First-principles data

Tb2Al3C3H2 (R3m) by r²SCAN (remark: 4f moments left out) -> magnetic moment 0.0 μB/atom
CsK2NaV2O6F2 (P-3m1) by r²SCAN -> magnetic moment 0.0 μB/atom
dichloro(methyl)silane (160 °C) by our DFT code (PBE-D3) -> transition-state energy on oxide 0.46 eV, reaction energy E_rxn on the oxide substrate -0.26 eV, log₁₀ of the oxide selectivity S_oxide -7.11, log₁₀ of the saturation dose for coating the hole, in Pa·s 1.32
La2CoAlO6 (R-3) by r2SCAN+U -> mass density 6.99 g cm⁻³, E_hull (compound itself excluded from the hull) -1 meV per atom
H in Rh doped with 10000 ppm In under +1.2 GPa at T = 141 °C by VASP (PBEsol) (remark: positive pressure is hydrostatic tension) -> trap binding energy E_b 0.0627 eV, base-10 logarithm of the apparent diffusion coefficient D_app in m² s⁻¹ -13.08, log10 of the apparent Sieverts' law constant in mol/(m³ Pa^0.5) -0.978, log10 permeability (mol/m/s/Pa^0.5) -14.06
LaRhSi2(021) surface (Cmcm) by r2SCAN+rVV10 -> specific surface energy 1.7 J/m²
iridium diboride (C2/m) by r2SCAN+rVV10 -> heat of formation -0.1 eV atom⁻¹
Ra2Pd3Tl(10-1) surface (Cm) by r²SCAN -> specific surface energy 0.4 J/m²